Computed values

When substitutional Al on the As site in Sc4AsTe3 in Cmmm, no. 65 (1 in every 4 substituted) is calculated with r²SCAN, the substitution energy is 2.87 eV. When ZnCd5O6 in P31m, no. 157 is calculated with GGA-PBEsol, the isotropic shear modulus μ (Hill approximation) is 19.06 GPa, the isotropic Young's modulus in the Voigt–Reuss–Hill (VRH) scheme is 54.08 GPa, the energy relative to the composition-weighted average of ZnO and CdO in their P63mc forms is 5.363 meV atom⁻¹, the Poisson's ratio (Voigt–Reuss–Hill average) is 0.418, the longitudinal sound velocity v_l (polycrystalline) is 4.549 km/s and the S-wave velocity of the polycrystalline material is 1.705 km/s. When substitutional Hf on the W site (site 1 of 2) in W2Ru3Ir3 in P-6m2, no. 187 (1 in every 6 substituted) is calculated with r2SCAN+rVV10, the D(E) averaged from about 0.4 eV below to about 0.4 eV above E_F is 0.677 states/eV per atom. When a (10-10)-oriented surface of CaBi in P63/mmc, no. 194 (16.8 Å thick layer) is calculated with r²SCAN (remark: doubtful), the electron work function is 2.88 eV. We ran MS1 on a (110)-oriented surface of TiNiAl2 in P4/mmm, no. 123 (8.0 Å thick layer) (remark: doubtful: it includes the strain energy of another functional's geometry) and found that its specific surface energy is 1.88 J/m². When a (100)-oriented surface of CaNi2SiAs in I4mm, no. 107 (6.0 Å thick layer) is calculated with r2SCAN+rVV10, the electron work function is 3.98 eV. We ran HSE12+SOC on a (110)-oriented surface of Al2AsBi in I-42d, no. 122 (6.4 Å thick layer) (remark: doubtful: it includes the strain energy of another functional's geometry) and found that its specific surface energy is 0.64 J/m². We ran GGA-PBEsol on MnRhP in Pnma, no. 62 and found that its atomic volume is 12.7 Å3/atom. When substitutional Cd on the In site in In2Se in P63/mmc, no. 194 (1 in every 16 substituted) is calculated with r2SCAN+SOC, the substitution energy is -0.13 eV. We ran GGA-PBEsol on V3Mo3Sb2 in R32 and found that its incompressibility is 218 GPa. When Nb4Pd5Pt in Amm2 is calculated with GGA-PBEsol, the ΔH_f is -0.39 eV per atom. When a (100)-oriented surface of ordered Ga0.5Al0.5Sb in Pmn21, no. 31 (13.0 Å thick layer) is calculated with r²SCAN, the valence band maximum below the vacuum level is 4.98 eV.